* ZnPbRb₂Cl₆ [R3̄, no. 148]: r2SCAN + spin-orbit coupling valence-band spin splitting 0.00 meV, spin-splitting coefficient α_VB 0.00 eV Å, spin-splitting energy ΔE (CB) 0.00 meV, conduction band spin splitting parameter α_c 0.00 eV Å
* PbAg₂BaF₈ [I4̄, no. 82]: r2SCAN + spin-orbit coupling valence-band spin splitting 4 meV, spin-splitting coefficient α_VB 0.07 eV Å, spin-splitting energy ΔE (CB) 0.00 meV
* Ba2NBr [R-3m]: r2SCAN + spin-orbit coupling valence-band spin splitting 0.00 meV, spin-splitting coefficient α_VB 0.00 eV Å, spin-splitting energy ΔE (CB) 0.00 meV, conduction band spin splitting parameter α_c 0.00 eV Å
* cadmium monoxide (CdO) [R3m, no. 160]: r2SCAN + spin-orbit coupling valence-band spin splitting 0.00 meV, spin-splitting coefficient α_VB 0.38 eV Å, spin-splitting energy ΔE (CB) 0.00 meV, conduction band spin splitting parameter α_c 0.23 eV Å
* SnSbF₅ [Cc, no. 9]: r2SCAN + spin-orbit coupling valence-band spin splitting 0.00 meV, spin-splitting coefficient α_VB 0.07 eV Å, spin-splitting energy ΔE (CB) 52 meV
* Ti6O11(OH)2 [C2/m]: r2SCAN + spin-orbit coupling valence-band spin splitting 0.00 meV, spin-splitting coefficient α_VB 0.00 eV Å, spin-splitting energy ΔE (CB) 0.00 meV, conduction band spin splitting parameter α_c 0.00 eV Å
* Na7H5O [Cmcm]: r2SCAN + spin-orbit coupling valence-band spin splitting 0.00 meV, spin-splitting coefficient α_VB 0.00 eV Å, spin-splitting energy ΔE (CB) 0.00 meV, conduction band spin splitting parameter α_c 0.00 eV Å
* Cd₂BiLuO₆ [R3̄, no. 148]: r2SCAN + spin-orbit coupling valence-band spin splitting 0.00 meV, spin-splitting coefficient α_VB 0.00 eV Å, spin-splitting energy ΔE (CB) 0.00 meV, conduction band spin splitting parameter α_c 0.00 eV Å
* ZrH₂Po [R3m, no. 160]: r2SCAN + spin-orbit coupling valence-band spin splitting 390 meV, spin-splitting energy ΔE (CB) 63 meV
* Sn(SCN)2 [P-1]: r2SCAN + spin-orbit coupling valence-band spin splitting 0.00 meV, spin-splitting coefficient α_VB 0.00 eV Å, spin-splitting energy ΔE (CB) 0.00 meV, conduction band spin splitting parameter α_c 0.00 eV Å
* (C4H6O4)(CH4N2S)2 [P-1]: r2SCAN + spin-orbit coupling valence-band spin splitting 0.00 meV, spin-splitting coefficient α_VB 0.00 eV Å, spin-splitting energy ΔE (CB) 0.00 meV, conduction band spin splitting parameter α_c 0.00 eV Å
* ordered Mg₂.₅Zn₀.₅N₂ [Pmmn, no. 59]: r2SCAN + spin-orbit coupling valence-band spin splitting 0.00 meV, spin-splitting coefficient α_VB 0.00 eV Å, spin-splitting energy ΔE (CB) 0.00 meV, conduction band spin splitting parameter α_c 0.00 eV Å
* MgTa2O6 [Pbcn]: r2SCAN + spin-orbit coupling valence-band spin splitting 0.00 meV, spin-splitting coefficient α_VB 0.00 eV Å, spin-splitting energy ΔE (CB) 0.00 meV, conduction band spin splitting parameter α_c 0.00 eV Å
* AuCsBr₂Cl [I4/mmm, no. 139]: r2SCAN + spin-orbit coupling valence-band spin splitting 0.00 meV, spin-splitting coefficient α_VB 0.00 eV Å, spin-splitting energy ΔE (CB) 0.00 meV, conduction band spin splitting parameter α_c 0.00 eV Å
* WAcYO₆ [P312, no. 149]: r2SCAN + spin-orbit coupling valence-band spin splitting 1 meV, spin-splitting coefficient α_VB 0.05 eV Å, spin-splitting energy ΔE (CB) 24 meV, conduction band spin splitting parameter α_c 0.17 eV Å
* Cd2UO5 [C2/c]: r2SCAN + spin-orbit coupling valence-band spin splitting 0.00 meV, spin-splitting coefficient α_VB 0.00 eV Å, spin-splitting energy ΔE (CB) 0.00 meV, conduction band spin splitting parameter α_c 0.00 eV Å